DFT results

DFT (LDA) run on γ′-Co₃Ti, (111) plane strained biaxially by -1.2% finished: magnetic moment per atom = 0.00 μ_B/atom
DFT-PBEsol run on Zn₃MnZr₂ in R3̄m finished: Debye temperature from elastic constants = 403.3 K
DFT-HSE06 run on Ga₂PdCaGe in I4mm finished: heat of formation = -0.68 eV atom⁻¹
GFN1-xTB (tight binding) run on AlGa₃PAs₃ in P3m1 finished: lowest zone-center optical phonon frequency (negative if imaginary) = 41.28 cm-1
DFT-PBEsol run on V₃CN₂ in Amm2 finished: polycrystalline P-wave velocity = 9.373 km/s, S-wave velocity of the polycrystalline material = 5.238 km/s, Debye temperature from elastic constants = 828.1 K
DFT-PBEsol run on Al₄PAsSb₂ in I4̄2m finished: volume = 25.2 A^3/atom
DFT-r2SCAN run on HfLi₂CaSrSe₅ in Cm finished: hole effective mass (harmonic mean over directions) = 0.475 m0, highest phonon frequency at q = 0 for the cell used in the calculation = 417.9 cm-1, alloy formation enthalpy from the C2/m parent compounds Sr₂Li₂HfSe₅ and Ca₂Li₂HfSe₅ = -0.010 meV/atom
DFT-r2SCAN run on ordered In₀.₆Al₀.₄P in I4̄m2, +2% (001) biaxial strain, out-of-plane dimension fixed finished: low-frequency dielectric constant = 11.7
DFT (LDA) run on Hf₂Ta₂GeSi in P4mm (remark: doubtful: it includes the strain energy of another functional's geometry) finished: heat of formation = -0.28 eV atom⁻¹
DFT-HSE06 run on Ge₂Sb₂O in Cmc2₁ finished: calculated Eg (direct) = 0.684 eV
rVV10 run on SnVS₂Se₂ in P3̄m1, +2% (0001) biaxial strain, out-of-plane dimension fixed finished: N(E) within ~0.2 eV of EF = 0.405 states/eV per atom, spin polarisation of the electronic states near the Fermi level = 79.92 %, largest local magnetic moment (spin contribution) = 1.269 μB, elastic strain energy = 7.924 meV/atom, direction-averaged in-plane stress σip (positive for tension) = 2.599 GPa
DFT-PBEsol run on InCdLiSe₃ in Cm, (001) plane strained biaxially by -1.2% (remark: doubtful) finished: low-frequency dielectric constant = 9.9
HSE06+D3(BJ) run on HfZrSe3Te in P3m1 finished: calculated Eg = 0.00 eV
Stillinger-Weber (force field) run on Hg5SeTe4 in R3m finished: elastic modulus C44 = 13.57 GPa, νH = 0.346, polycrystalline P-wave velocity = 2.807 km/s, S-wave velocity of the polycrystalline material = 1.361 km/s, Debye temperature from elastic constants = 142.7 K
DFT-r2SCAN run on GaInSc₂N₄ in P2/m finished: mean bond length between the Ga site and its 6 nearest neighbours = 2.216 Å
PET-OMat-S (machine-learned potential) run on ordered Mg₀.₂₅Hg₀.₇₅Te in P3m1 finished: lowest zone-center optical phonon frequency (negative if imaginary) = 18.42 cm-1
DFT-HSE06 run on Ti₃Nb₃Ge₂Si in P6̄2m finished: heat of formation = -0.72 eV atom⁻¹
r2SCAN+D3(BJ) run on Ga₂In₂TeS₅ in Cm finished: heat of formation = -0.78 eV atom⁻¹
DFT (LDA) run on Ni₂PdCo in R3m, +2.4% (0001) biaxial strain, out-of-plane dimension fixed finished: calculated Eg = 0.00 eV
SevenNet-0 (machine-learned potential) run on AlGa₃N₃As in Pm, (001) plane strained biaxially by -1.2% (remark: doubtful: it relaxed to a cell whose proportions differ from the given one's by over 8%; without LO-TO splitting) finished: highest optical phonon frequency at Γ = 555 cm-1
DFT-r2SCAN run on cubic barium zirconate, -1% axial strain in the [001] direction finished: lowest zone-center optical phonon frequency (negative if imaginary) = 103.3 cm-1, ε∞ (isotropic average) = 4.484, n∞ (orientational average) = 2.118, refractive index difference ne − no = 0.004; vs lab value: unstrained BaZrO3 (Pm-3m): electronic permittivity 4
DFT-PBEsol run on CdHf3N4 in Pm-3m finished: νH = 0.257, polycrystalline P-wave velocity = 6.011 km/s, S-wave velocity of the polycrystalline material = 3.437 km/s, Debye temperature from elastic constants = 499.8 K
DFT-PBEsol run on Cu₂Mo in Fd3̄m finished: electron-phonon interaction constant lambda = 0.390, electronic mean free path at T = 300 K = 3.912 nm
DFT-HSE06 run on NaAgZnSnS4 in I-4 finished: calculated Eg = 2.04 eV
AM05 run on Mo₇Al in P4/mmm finished: N(E) within ~0.2 eV of EF = 0.736 states/eV per atom
DFT-r2SCAN run on Al₃PdTi₂ in R3̄m finished: N(E) within ~0.2 eV of EF = 0.483 states/eV per atom, spin polarisation of the electronic states near the Fermi level = -8.40 %, largest local magnetic moment (spin contribution) = 0.997 μB
DFT-PBEsol run on PdLi₂H₆ in Fm3̄m finished: elastic modulus C44 = 30.57 GPa, νH = 0.186, polycrystalline P-wave velocity = 4.800 km/s, S-wave velocity of the polycrystalline material = 2.982 km/s, Debye temperature from elastic constants = 493.0 K
DFT-r2SCAN run on AlGaNP in Pmc2₁, at p = 9 GPa finished: d_max from Al to its first coordination shell = 1.867 Å, volumetric strain = -6.022 %
DFT-r2SCAN run on SnSi₅ in P3m1, +3% (0001) biaxial strain, out-of-plane dimension fixed finished: elastic strain energy = 24.33 meV/atom, direction-averaged in-plane stress σip (positive for tension) = 5.447 GPa
DFT-r2SCAN run on Cu4SnSiS6 in Cm finished: volume = 18.7 A^3/atom
DFT-r2SCAN run on AlNiMn in P4/nmm (remark: without LO-TO splitting) finished: highest optical phonon frequency at Γ = 361 cm-1
DFT-PBEsol run on Fe2PtPd in Cmmm finished: bulk modulus K = 215 GPa